Compound & Symmetry & System & Functional & Remark & Result \\
\hline
Zr$_{2}$CuGe$_{4}$ & Cmcm & r²SCAN meta-GGA geometry, axes labelled b, a, c from longest to shortest & r2SCAN+SOC + Boltzmann transport with a constant mean free path & the same calculation in r2SCAN missed its lab check; so anisotropic that a polycrystal's value can lie far from the mean & apparent carrier conc. n$_{Hall}$ at 295 K (from magnitude of avg. R$_{H}$) 0.700 ×10²² cm⁻³; Hall mobility per nm of mean free path at 295 K 3.81 cm² V⁻¹ s⁻¹ \\
Mo$_{5}$As$_{4}$ & I4/m & cell and coordinates from the r²SCAN meta-GGA & LAK + Boltzmann transport with a constant relaxation time & the same calculation in r2SCAN missed its lab check on Hall coefficients for a constant mean free path; a component's sign depends on the scattering that is assumed; so anisotropic that a polycrystal's value can lie far from the mean & 295 K ordinary Hall coeff. (low field, B along a, − for electrons, + for holes) -4.25 ×10⁻¹⁰ m³/C; R$_{H}$ (ordinary, B → 0, B ∥ c, T = 295 K, negative if electron-like) -0.055 ×10⁻¹⁰ m³/C; ordinary ⟨R$_{H}$⟩ (295 K, B → 0, orientation average) -2.85 ×10⁻¹⁰ m³/C \\
amorphous Ta2O5 with 4.7 OH per nm² & - & reaction O-H* + HfCl4 → O-HfCl3* + HCl (first ligand exchange), 1.27 nm² cell & RPBE//r2SCAN+rVV10 & not checked against measurements; one patch of a glass that a learned potential made; other bonds change too & reaction energy from separated reactants to separated products -0.27 eV; desorption energy of the gas-phase product 0.16 eV \\
Hf$_{0.5}$Zr$_{0.5}$O$_{2}$ with the monoclinic P21/c structure, Zn acceptors on 3.12% of the cation sublattice, O-site vacancies (1.56%) providing charge compensation & - & epitaxially strained to the (001) plane of the polar phase at 0% biaxial strain, in its own lowest-energy orientation, single Zr$_{16}$Hf$_{15}$ZnO$_{63}$ SQS & r2SCAN meta-GGA & not checked against measurements & mean static relative permittivity at constant strain 18.8; clamped static out-of-plane κ for the long axis along the film normal and the 2-fold axis in the film plane 16.0; ⟨ε$_{∞}$⟩ 4.69; smallest principal value of ε$_{r}$^S (static) 15.7; intermediate principal static κ at fixed strain 20.3; greatest principal value of the static relative permittivity tensor at zero strain change 20.5 \\
amorphous In-Ga-Zn oxide (In:Ga:Zn = 4:2:3) & - & Ga atom (bonded to 5 O; 3.43 Å from the defect) at an O vacancy (charge 0; the missing O was bonded to 3 In and 1 Zn; nearest metals In at 1.9 Å, In at 2.2 Å, Zn at 2.3 Å, In at 2.3 Å and Zn at 3.2 Å) & LAK on r2SCAN geometries & such values missed their lab check; a learned potential made the glass; it may ionize in a larger cell & ⁷¹Ga quadrupole coupling constant (C_Q) 11.8 MHz \\
pair of neutral V and Ta atoms in vacuum & - & spin-polarized (unrestricted), lowest state found & scalar-relativistic r2SCAN & - & S² expectation value at an internuclear distance of 1.3 Å 0.00; S² expectation value at an internuclear distance of 1.4 Å 0.00; S² expectation value at an internuclear distance of 1.5 Å 2.01; S² expectation value at an internuclear distance of 1.6 Å 2.01; S² expectation value at an internuclear distance of 1.8 Å 1.14; S² expectation value at an internuclear distance of 2 Å 1.37 \\
cyclo[CCHCHCHCH](ads) on NbSi$_{2}$(10$\bar{1}$2), Si-terminated & - & - & rev-vdW-DF2 & the surface itself rearranges & shortest C-Si distance (adsorbate C, surface Si) 1.85 angstrom; shortest C-Nb distance (adsorbate C, surface Nb) 2.36 angstrom; longest intra-adsorbate C-C bond length 1.44 angstrom; carbon–hydrogen bond length in the adsorbate 1.09 angstrom \\
thermal ALD of RuAl on Al-terminated RuAl(100) from Ru(Me-amd)2(CO)2, then Al(C2H5)3 & - & doses: 10 Pa for 2 s then 100 Pa for 10 s, with 5 s purges, Me-amd: N,N'-dimethylacetamidinate & a mean-field microkinetic model on optB88-vdW//rev-vdW-DF2 (worse than guessing on published processes) & this model missed its lab check; depends on steps whose barriers are unknown; growth from the precursor alone may be false; the precursor already loosens a ligand as it lands; the model has no sink for the precursor's carbon, so any that stays limits growth; no growth of RuAl, with solid Al2O3 favoured; that may be false, as this functional puts deposition too far uphill; not yet steady & net Al gain per ALD cycle at a substrate temperature of 100 °C 0.011 atoms/nm²; net Ru gain per ALD cycle at a substrate temperature of 100 °C 0.00 atoms/nm² \\
bare Co(0001) & - & reaction Ru(tmm)(CO)3 → Ru(tmm)(CO)2* + CO* (Ru(tmm)(CO)3 = tricarbonyl(trimethylenemethane)ruthenium) at a full inhibitor layer of bis(dimethylamino)dimethylsilane (bound by SiMe2(NMe2)2 → SiC6H17N2* + ½ H2; 0.7 per nm²), 1.47 nm² cell, gas at 10 Pa & transition-state theory on rev-vdW-DF2//r2SCAN+rVV10 & not checked against measurements; from a constrained structure, not a true saddle; the product can fall back, so it assumes a further step that takes 1 s; with estimated vibrations & lg(r$_{net}$ / s⁻¹) per site, competing pathways excluded, T = 150 °C 2.8; lg(r$_{net}$ / s⁻¹) per site, competing pathways excluded, T = 250 °C 2.0; lg(r$_{net}$ / s⁻¹) per site, competing pathways excluded, T = 350 °C 1.5 \\
amorphous InGaZnO$_{4}$ cooled from the melt at 270 K/ps & - & In atom (bonded to 6 O; to 4 O without the defect; 3.00 Å from the defect) at interstitial H (charge +1; as a hydroxyl; nearest metals Zn at 2.4 Å, Zn at 2.6 Å, In at 2.7 Å, Ga at 3.0 Å and In at 3.0 Å) & LAK on r2SCAN geometries & such values missed their lab check, which had only other elements; a learned potential made the glass; includes a lasting rearrangement of the glass & quadrupole coupling constant C_Q of ¹¹⁵In -235 MHz \\
clean NiSi(010) (Pnma setting, b the shortest axis) & - & surface Ni atom (bonded to 5 Si, and to 2 Si of the adsorbate; 0.3 Å above the adsorbate-free surface's top heavy atom) beside intact adsorbed Si2H6, at a coverage of 0.89/nm² & PBEsol ΔSCF on r2SCAN+rVV10 geometries & its lab check passed, but had no case like this; the thin slab distorts; the surface is metastable, as it has a lower form; at best metastable, as a reacted form is lower & Ni 2p3/2 BE shift from the substrate signal -0.24 eV \\
fluorinated monoclinic ZrO2(-111), with 18.0 F per nm² & - & etch step *ZrF5 + *O + HF(g) + HF(g) → *ZrF5-F + *O-H + HF(g) (HF splitting its H-F bond over ZrF5 and O, with a second HF as the proton's relay), 1.33 nm² cell & r2SCAN+rVV10 & other bonds change too; the saddle covers only a later part of the step; the surface is metastable, as it has a lower form; charges from the smooth valence density & net atomic charge of the reacting O in the TS from Bader analysis -1.31 e; net atomic charge of the reacting Zr in the TS from Bader analysis 2.80 e \\
Cr adatom on a freestanding h-BN monolayer & - & - & HSE06 hybrid DFT & a hybrid suits the metal reservoir poorly; not checked against measurements & E$_{form}$ (neutral, bcc Cr reference) 2.79 eV \\
tetragonal HfO$_{2}$ (P42/nmc) whose O sites are 1.56% vacant, uncompensated & - & Hf$_{32}$O$_{63}$ supercell in its lowest-energy orientation, clamped to the -2% biaxially strained (001) plane of the polar phase & r2SCAN meta-GGA & the same calculation in r2SCAN+rVV10 missed its lab check & relative energy (polar Pca2_1 film = 0) 72.0 meV per formula unit \\
gas-phase EI fragmentation MoOCl(OH) + e⁻ → [MoCl(OH)]⁺ + O + 2e⁻ & - & - & r2SCAN-D4//ωB97X-D3(BJ) & not checked against measurements & E$_{th}$ (thermochemical, 0 K) 14.61 eV \\
single N-for-O substitution in an amorphous oxide with cation composition In:Ga:Zn = 5:1:6 & - & O site, d(O–Zn) = 1.94, 1.97, 2.03 Å and d(O–In) = 2.10 Å in the defect-free cell & r2SCAN meta-GGA & a learned potential made the glass; not checked against measurements, and a related check on crystals missed; the RPA puts such levels lower in energy; one site in one model; in a larger cell the conduction band may take its electrons & charge-state transition level (+1/−1) under the CBM 0.20 eV \\